CH4 on θ-TaN(0001) with a full NH layer in place of the next N layer, molecularly adsorbed at 1.12 per nm² / vdW-DF2 (remark: not checked against measurements; an idealized termination) / E_ads (negative for stable adsorption) -0.15 eV
MeOH adsorbed on bare anatase TiO2(101), coverage 0.86 per nm², intact / RPA+rSE@PBEsol//r2SCAN+rVV10 (remark: this method missed its lab check) / E_ads (negative for stable adsorption) -1.32 eV
N2H4 adsorbed on Si0.5Ge0.5(100) terminated by OH at every dimer Si and H at every dimer Ge, on alternating sides of the row, molecularly adsorbed at 0.82 per nm² / ωB97M-V//r2SCAN+rVV10 (remark: not checked against measurements; one random arrangement of the alloy) / E_ads (negative for stable adsorption) -0.71 eV
AlMe2Cl adsorbed on AlN(10-10), with one NH2 on each top Al and one H on each top N, molecularly adsorbed at 1.08 per nm² / rev-vdW-DF2//r2SCAN+rVV10 (remark: not checked against measurements; counts from the monomer, though the vapour can be largely dimers) / E_ads (negative for stable adsorption) -1.58 eV
atomic H adsorbed on TiN(111), with a full layer of F in the places of the next N, coverage 1.08 per nm² / vdW-DF2 (remark: not checked against measurements; an idealized termination; a bond of the surface opens) / E_ads (negative for stable adsorption) -1.46 eV / adsorption energy relative to ½ H2 0.99 eV
WF6 on an otherwise clean Ru(0001) surface, molecularly adsorbed at 0.99 per nm² / rev-vdW-DF2 (remark: the same calculation in r2SCAN+rVV10 missed its lab check) / E_ads (negative for stable adsorption) -0.68 eV
CH3CH(CH3)NCHCH3 adsorbed on θ-CuAl2(001) with Al termination / RPBE//rev-vdW-DF2 (remark: the same calculation in rev-vdW-DF2 missed its lab check) / adsorption energy (negative values indicate binding) -0.86 eV / formation energy w.r.t. CH4(g) + NH3(g) + H2(g) 4.38 eV
EtCOOH adsorbed on Mo(110), with half a layer of O in threefold hollows (2×1), molecularly adsorbed at 0.89 per nm² / vdW-DF2 (remark: not checked against measurements) / E_ads (negative for stable adsorption) -1.06 eV
B(OiPr)3 adsorbed on α-cristobalite SiO2(101) with 4.9 single silanols per nm², coverage 0.61 per nm², intact / RPBE-D3//r2SCAN+rVV10 (remark: the same calculation in r2SCAN+rVV10 missed its lab check) / E_ads (negative for stable adsorption) -0.82 eV
N2H4 on clean monoclinic HfO2(-111), molecularly adsorbed at 0.76 per nm² / ωB97M-V//r2SCAN+rVV10 / E_ads (negative for stable adsorption) -2.09 eV
MeOH adsorbed on hydroxylated bixbyite Y2O3(111), with 3.1 bridging OH per nm², molecularly adsorbed at 0.52 per nm² / rev-vdW-DF2//r2SCAN+rVV10 (remark: not checked against measurements; a bond of the surface opens) / E_ads (negative for stable adsorption) -1.05 eV
acetic acid adsorbed on fluorinated bixbyite In2O3(111), with 3.4 bridging F per nm², molecularly adsorbed at 0.56 per nm² / ωB97M-V//r2SCAN+rVV10 (remark: not checked against measurements) / E_ads (negative for stable adsorption) -1.49 eV
atomic H adsorbed on Co(0001), with a full layer of H in fcc hollows, 1.19/nm² coverage / vdW-DF2 (remark: not checked against measurements) / E_ads (negative for stable adsorption) -1.80 eV / adsorption energy relative to ½ H2 0.65 eV
CO adsorbed on hydroxylated wurtzite ZnO(0001) with 5.6 bridging OH per nm², molecularly adsorbed at 0.92 per nm² / ωB97M-V//r2SCAN+rVV10 (remark: not checked against measurements; the slab has an unscreened polarization field; a bond of the surface opens) / E_ads (negative for stable adsorption) -0.40 eV
SiF2_ads on iridium (211) / rev-vdW-DF2 (remark: this method missed its lab check) / adsorption energy (negative values indicate binding) -3.37 eV / formation energy w.r.t. HF(g) + SiH4(g) + H2(g) -4.46 eV
HF on hydroxyl-covered monoclinic ZrO2 (-111) with μ1-OH, bridging OH and H2O densities of 2.3, 2.3 and 2.3 nm⁻², respectively, molecularly adsorbed at 0.75 per nm² / r2SCAN+rVV10 (remark: not checked against measurements; at best metastable, as a reacted form is lower in r2SCAN+rVV10) / E_ads (negative for stable adsorption) -0.83 eV
HCOOH at the CH3-terminated Si(111) surface, one CH3 per topmost Si, molecularly adsorbed at 0.87 per nm² / HSE06-D3//r2SCAN+rVV10 (remark: not checked against measurements) / E_ads (negative for stable adsorption) -0.22 eV
atomic Cl adsorbed on bare zinc-blende ZnS(110), 0.82/nm² coverage / rev-vdW-DF2//r2SCAN+rVV10 (remark: the same calculation in r2SCAN+rVV10 missed its lab check; the gap nearly closes, so it's sensitive to the cell and method) / E_ads (negative for stable adsorption) -1.59 eV / adsorption energy relative to ½ Cl2 -0.18 eV
SnEt4 adsorbed on bare Cu(111), molecularly adsorbed at 0.67 per nm² / rev-vdW-DF2 (remark: the same calculation in r2SCAN+rVV10 missed its lab check) / E_ads (negative for stable adsorption) -0.73 eV
HfCl4 adsorbed on GaN(0001), with OH on three in four of the top Ga atoms and H2O on the rest, coverage 0.95 per nm², intact / r2SCAN+rVV10 (remark: not checked against measurements; the slab has an unscreened polarization field; the surface is metastable, as it has a lower form; a bond of the surface opens) / E_ads (negative for stable adsorption) -2.25 eV
HNMe2 adsorbed on β-Si3N4(0001) with 6.0 F and 6.0 NH per nm², molecularly adsorbed at 0.67 per nm² / ωB97M-V//r2SCAN+rVV10 (remark: not checked against measurements) / E_ads (negative for stable adsorption) -0.53 eV
BEt3 adsorbed on hydroxylated α-Al2O3(0001), with 15.3 bridging OH per nm², molecularly adsorbed at 0.73 per nm² / RPBE-D3//r2SCAN+rVV10 (remark: not checked against measurements) / E_ads (negative for stable adsorption) -0.78 eV
SiMe3Cl adsorbed on hydroxylated β-Ga2O3(010), with 5.8 terminal OH and 5.8 bridging OH per nm², molecularly adsorbed at 0.73 per nm² / RPBE-D3//r2SCAN+rVV10 (remark: not checked against measurements; at best metastable, as a reacted form is lower in r2SCAN+rVV10) / E_ads (negative for stable adsorption) -0.59 eV
(CH3)3CNH2_ads on nickel (111) / r2SCAN+rVV10//rev-vdW-DF2 (remark: the same calculation in rev-vdW-DF2 missed its lab check) / adsorption energy (negative values indicate binding) -1.36 eV / formation energy w.r.t. CH4(g) + NH3(g) + H2(g) 1.57 eV